First-principles data

With ωB97M-V/C-PCM//B3LYP-D4, we obtain for aqueous Si-N acid hydrolysis of Si(OH)₃-NH₂ (SiN cluster model) with H₃O⁺ (3 additional explicit water molecules, 1 M etchant, associative mechanism) (remark: this method missed its lab check) a Gibbs energy of the reactant complex relative to the separated reactants (25 °C) of -16.8 kJ/mol, a Gibbs energy of the first transition state relative to the separated reactants (Si-O forms, 25 °C) of -12.8 kJ/mol, a Gibbs energy of the first intermediate relative to the separated reactants (adduct, 25 °C) of -15.3 kJ/mol, a Gibbs energy of the second intermediate relative to the separated reactants (adduct, 25 °C) of 2.0 kJ/mol, a Gibbs energy of the third transition state relative to the separated reactants (Si-N breaks, 25 °C) of 12.4 kJ/mol and a Gibbs energy of the product complex relative to the separated reactants (25 °C) of -82.2 kJ/mol.

Calculations on the reaction SiMe3(NHSiMe3) → hmds* + H* (by N-H scission; SiMe3(NHSiMe3) = hexamethyldisilazane) on clean (0001) facet of Ru (slab cell with a surface area of 1.01 nm²) with optB88-vdW//r²SCAN+rVV10 (remark: not checked against measurements) yield a reaction energy (from the separated reactants to the adsorbed products, with the surface annealed) of -0.56 eV.

With r2SCAN, we obtain for Co substituting for Si at the coincidence interface of B20 CoSi(001) with Ti(0001) (substituting for Si 1.6 Å from the interface plane, one antisite atom per 1.15 nm², matched at 6:15 surface cells, rotated by 0°, Ti strained by 3.4% and -0.5%) (remark: not checked against measurements; an idealized interface, with no sites tried inside the Ti; the partner has distorted; a lower structure may exist; the host has moments that may be an artifact; the interface was relaxed in a higher electronic state) a segregation energy from a substitutional site in bulk CoSi (negative if bound) of -0.69 eV.

Calculations on an O vacancy near the interface of SiO2 on Si0.5Ge0.5(001) strained to Si (0.9 Å into the Si0.5Ge0.5 from interface 1, total charge 0, reaction: Si-Si + H2 → Si-H + H-Si) with RPBE (remark: one path at one site in one model; the reactants have a lower arrangement; not checked against measurements) yield a forward barrier of 1.45 eV and a reaction energy (final less initial state) of -0.32 eV.